DFT results

At the transition-state theory on optB88-vdW//r²SCAN+rVV10 level, tetrakis(dimethylamido)hafnium adsorbed on a full inhibitor layer of CF3C2H4SH (bound by CF3C2H4SH + OH* → C3H4SF3* + H2O; 3.3 per nm²) on amorphous HfO2 with 6.7 OH/nm² (1.19 nm² of surface per supercell) (remark: not checked against measurements; one patch of a glass that a learned potential made; with estimated vibrations) shows an Arrhenius activation energy E_a,des for desorption of the intact molecule, T = 250 °C of 0.95 eV, a log10 k_des (k_des in s⁻¹) for desorption of the intact molecule at 150 °C of 7.7, a log10 k_des (k_des in s⁻¹) for desorption of the intact molecule at 250 °C of 9.9 and a log10 k_des (k_des in s⁻¹) for desorption of the intact molecule at 350 °C of 11.4.